Computed values

crystal, case, theory, remark, energy barrier for the surface reaction from the adsorbed initial state [eV]
reaction Ir(EtCp)(chd)* → Ir(EtCp)* + chd* on Ir(111) precovered with 7.4 O per nm², "1.61 nm² cell, chd: 1,3-cyclohexadiene", RPBE//rev-vdW-DF2, "includes a transfer of charge that depends on the cell, and is probably overstated; an adsorbed state may be short-lived; DFT didn't follow the whole path; the reactant is unbound in this method, so this means little", 1.99
cleavage of MoO2Br2* into MoO2Br* + Br* on a Mo3Si(110) slab terminated by Si and pre-covered by 3.7 N(CH3)2 per nm², cell cross-section 1.35 nm^2, rev-vdW-DF2, "this method missed its lab check on clean surfaces' barriers; the layer rearranges into a higher form than its reference, and a lower one may exist; the barrier may be too high, as the path starts above the reactants' lowest state; the search may have missed a lower arrangement of the layer", 0.85